{"formula": "FrAuI2Cl", "sg": "I4/mmm", "case": "(100) surface, 12.2 Å film", "xc": "HSE06", "calculated minimum vertical band gap [eV]": 1.636}
{"formula": "Na2CoS2", "sg": "Ibam", "xc": "GGA-PBEsol", "D(E) averaged from about 0.4 eV below to about 0.4 eV above E_F [states/eV per atom]": 0.638, "degree of spin polarisation around E_F [%]": -45.94, "largest single-site spin moment (m_max) [Bohr magnetons]": 2.113}
{"formula": "CoIr2", "sg": "C2/m, no. 12", "xc": "HSE12s", "D(E) averaged from about 0.4 eV below to about 0.4 eV above E_F [states/eV per atom]": 0.565, "degree of spin polarisation around E_F [%]": 0.48, "largest single-site spin moment (m_max) [Bohr magnetons]": 2.523}
{"formula": "GaIn2As2Sb", "sg": "P1, no. 1", "case": "tin at the gallium position (next to 3 As and 1 Sb), 1 of 6 replaced", "xc": "PET-MAD-S 1.6 (machine-learned potential)", "substitution energy E_sub [eV]": 0.51}
{"formula": "HfTe", "sg": "P-6m2, no. 187", "case": "neutral interstitial hafnium, 36-atom supercell", "xc": "HSE12", "D(E) averaged from about 0.4 eV below to about 0.4 eV above E_F [states/eV per atom]": 0.211}
{"formula": "WTa5As6", "sg": "Amm2, no. 38", "xc": "PET-OMAD-S (machine-learned potential)", "V/N [A^3/atom]": 16.5}
{"formula": "Pt9RuMg2", "sg": "P4/mmm, no. 123", "case": "iron at the ruthenium position, 1 of 4 replaced", "xc": "GGA-PBEsol", "D(E) averaged from about 0.4 eV below to about 0.4 eV above E_F [states/eV per atom]": 0.884, "degree of spin polarisation around E_F [%]": -1.01, "net μ_spin per cell [Bohr magnetons]": 4.537, "largest single-site spin moment (m_max) [Bohr magnetons]": 3.274}
{"formula": "CaSrSiO4", "sg": "P21/m, no. 11", "case": "antimony at the silicon position, 1 of 4 replaced", "xc": "WC", "net μ_spin per cell [Bohr magnetons]": 1, "largest single-site spin moment (m_max) [Bohr magnetons]": 0.158}
{"formula": "ordered AuIn0.5Al1.5", "sg": "P-4m2, no. 115", "xc": "vdW-DF3-opt2", "D(E) averaged from about 0.4 eV below to about 0.4 eV above E_F [states/eV per atom]": 0.287}
{"formula": "Ga2Co2Ir2FeMn", "sg": "P-4m2, no. 115", "case": "chromium at the iron position, 1 of 4 replaced", "xc": "GGA-PBEsol", "unit-cell parameter a [Å]": 4.136, "lattice constant c [Å]": 5.861, "average nearest-neighbor distance at the 8-coordinate dopant site [Å]": 2.533, "volume change per atom [%]": 0.064}
{"formula": "CrVO4-type InPO4", "case": "germanium at the indium position, 1 of 6 replaced", "xc": "r2SCAN-L", "net μ_spin per cell [Bohr magnetons]": 1, "largest single-site spin moment (m_max) [Bohr magnetons]": 0.373}
{"formula": "Ir3RuO8", "sg": "Immm", "xc": "GGA-PBEsol", "D(E) averaged from about 0.4 eV below to about 0.4 eV above E_F [states/eV per atom]": 0.465, "G_H [GPa]": 105.5, "Hill-averaged Young's modulus [GPa]": 282.9, "mixing enthalpy with respect to P42/mnm RuO2 and P42/mnm IrO2 [meV atom⁻¹]": -8.946, "Voigt-Reuss-Hill Poisson ratio ν_VRH": 0.341, "aggregate compressional wave velocity V_P [km/s]": 6.402}
{"formula": "KGeO6I", "sg": "P312", "case": "neutral O interstitial, 27-atom cell", "xc": "r²SCAN", "calculated largest E_g near the Fermi energy [eV]": 2.233, "calculated occupied-unoccupied gap [eV]": 2.233}
{"formula": "Pd4Ni3La2", "sg": "Fmmm, no. 69", "xc": "MACE-MPA-0 (machine-learned potential)", "E_form [eV per atom]": -0.53}
{"formula": "ZnNi5Sc4", "sg": "P4/mmm, no. 123", "case": "(110) surface, 4.4 Å thick", "xc": "r²SCAN", "surface formation energy [J/m²]": 1.32}
{"formula": "SrLiP", "sg": "P63/mmc, no. 194", "case": "neutral strontium monovacancy, 24-atom supercell, referenced to the pure elements", "xc": "GGA-PBEsol", "energy of formation [eV]": 4.11}
{"formula": "Pd5S2", "sg": "C2/c, no. 15", "case": "(001) surface, 5.3 Å thick", "xc": "HSEsol", "work function [eV]": 5.63}
{"formula": "MgV4GaC2", "sg": "P-6m2", "case": "neutral C vacancy, 32-atom cell", "xc": "HSE12s", "D(E) averaged from about 0.4 eV below to about 0.4 eV above E_F [states/eV per atom]": 0.528}
{"formula": "Al6Cu6Ti", "sg": "C2/m, no. 12", "case": "neutral carbon interstitial, 26-atom supercell, referenced to the pure elements", "xc": "HSE06", "remark": "doubtful: it includes the strain energy of another functional's geometry", "energy of formation [eV]": 2.09}
{"formula": "TaNb14Sn", "sg": "P4/mmm", "case": "neutral Nb vacancy (site 2 of 5), 32-atom cell, from the pure elements", "xc": "r²SCAN", "energy of formation [eV]": 2.31}
{"formula": "WTa3Se8", "case": "neutral selenium monovacancy (site 3 of 4) in a sheet, 36-atom supercell, referenced to the pure elements", "xc": "HSE06", "remark": "doubtful: it includes the strain energy of another functional's geometry", "energy of formation [eV]": 2.96}
{"formula": "CuAgY", "sg": "I4mm, no. 107", "case": "strontium at the yttrium position, 1 of 9 replaced", "xc": "PET-OMat-S (machine-learned potential)", "substitution energy E_sub [eV]": 1.05}
{"formula": "BaMgPt2Al", "sg": "I-4m2", "xc": "r2SCAN+rVV10", "D(E) averaged from about 0.4 eV below to about 0.4 eV above E_F [states/eV per atom]": 0.429}
{"formula": "CaNbBi2O8", "sg": "Cmmm", "xc": "r²SCAN", "calculated band gap [eV]": 0.00}
{"formula": "ZnCd2S2Te", "sg": "Cm, no. 8", "case": "(010) surface, 6.2 Å thick", "xc": "r²SCAN", "calculated minimum vertical band gap [eV]": 2.181}
{"formula": "Pd2TlSe3", "sg": "P-3m1", "case": "Ir substituting for Pd (6-fold site), 1 in 12", "xc": "N12", "calculated occupied-unoccupied gap [eV]": 0.000}
{"formula": "Fe2YBSi", "sg": "I4mm, no. 107", "case": "(100) surface, 7.4 Å thick", "xc": "MGGAC", "D(E) averaged from about 0.2 eV below to about 0.2 eV above E_F [states/eV per atom]": 0.383, "degree of spin polarisation around E_F [%]": 33.92, "largest single-site spin moment (m_max) [Bohr magnetons]": 2.715}
{"formula": "tetragonal perovskite TiSnO3", "case": "antimony at the tin position, 1 of 8 replaced", "xc": "MVS", "remark": "doubtful", "net μ_spin per cell [Bohr magnetons]": 0.106, "largest single-site spin moment (m_max) [Bohr magnetons]": 0.017}
{"formula": "Al2Cu4Zr3", "sg": "C2/m, no. 12", "case": "(001) surface, 14.1 Å thick", "xc": "HSE06", "D(E) averaged from about 0.2 eV below to about 0.2 eV above E_F [states/eV per atom]": 0.526}
{"formula": "ordered Hf0.5Zr2.5GaO", "sg": "Amm2, no. 38", "xc": "HSE06", "V/N [A^3/atom]": 16.7}
{"formula": "Al2NP", "sg": "P-4m2, no. 115", "case": "neutral copper interstitial, 32-atom supercell, referenced to the pure elements", "xc": "rMS-RPBEl", "remark": "doubtful: it includes the strain energy of another functional's geometry", "energy of formation [eV]": 1.51}
{"formula": "Ru6NbTa2Ti3", "sg": "P4mm, no. 99", "xc": "GGA-PBEsol", "D(E) averaged from about 0.4 eV below to about 0.4 eV above E_F [states/eV per atom]": 0.940}